Calculated properties

Formula & Space group & Case & Method & Remark & Result \\
\hline
CdPtSn$_2$O$_6$ & Cmmm, orthorhombic & at p = 3 GPa & HISS & doubtful & calculated bandgap energy 1.18 eV \\
CaYCuZn & F-43m, cubic & - & HSE06 & - & bulk modulus K 49 GPa \\
LaCdSi2 & P-3m1 & - & HSE06 & without LO-TO splitting & highest optical phonon frequency at Γ 292 cm⁻¹ \\
Lu2N & P-3m1 & - & r²SCAN+rVV10 & - & mean atomic volume 18.7 Å³/atom \\
RhClIBr & C2 & - & r²SCAN+D3(BJ)-ATM & - & hole effective mass (harmonic mean over directions) 2.558 m_e; frequency of the highest optical mode at Γ in the computed cell 290.3 cm⁻¹; mixing energy relative to RhClI$_2$ and RhClBr$_2$ in the C2/m structure 5.850 meV per atom \\
D019 WCo$_3$ & - & -3% uniaxial deformation along [0001], cell otherwise fixed & BEEF-vdW & - & magnetic moment 0.23 μ_B/atom \\
EuPdGe3 & I4mm & - & PBEsol & doubtful & density of states within about 0.2 eV of the Fermi energy 0.677 states/eV per atom; DOS spin polarization near E$_F$ 47.55 % \\
Mo$_2$Pt$_3$Ni & P-6m2, hexagonal & - & r2SCAN & without LO-TO splitting & highest optical phonon frequency at Γ 240 cm⁻¹ \\